First-principles data

formula  symmetry  functional  energy of formation [eV/atom]
YCuRh2C  P4/mmm  MS1  -0.18
HgCaC4N4S4  I-4  r²SCAN  -0.18